Simulation summary

crystal & system & theory & remark & result \\
\hline
amorphous InGaZnO4 of low density (5.24 g/cm³) & O atom (neighbours Ga at 1.79 Å (which has 4 O), Ga at 1.92 Å (5 O), In at 2.23 Å (4 O); 3.41 Å from the defect) at an O vacancy with one H 3.9 Å away (charge 0; as H on metal; the missing O was bonded to 1 In, 2 Ga and 1 Zn; the metals nearest to the vacant site are In at 2.0 Å, Zn at 2.3 Å, Zn at 2.4 Å, In at 2.6 Å and Zn at 3.5 Å) & HSE06 on r²SCAN geometries & a learned potential made the glass; it may ionize in a larger cell; this form is never the stable one in HSE06 & integrated s spin density within the atom's PAW sphere 0.005 electrons; l = 1 projected spin population in the atom's PAW augmentation sphere 0.034 electrons \\
amorphous gallium-zinc oxide (5:1 Ga:Zn) & Ga atom (neighbours O at 1.84, 1.86, 1.86 and 1.86 Å; nearest metal Ga at 2.75 Å; 4.21 Å from the defect) at an O vacancy with one H 2.3 Å away (charge 0; as H on metal; the missing O was bonded to 3 Ga; the metals nearest to the vacant site are Ga at 1.6 Å, Ga at 1.7 Å, Ga at 1.9 Å, Zn at 3.2 Å and Ga at 3.3 Å) & HSE06 on r²SCAN geometries & a learned potential made the glass; this form is never the stable one in HSE06 & integrated s spin density within the atom's PAW sphere 0.003 electrons; l = 1 projected spin population in the atom's PAW augmentation sphere 0.003 electrons; local d spin magnetization in the PAW sphere 0.000 electrons \\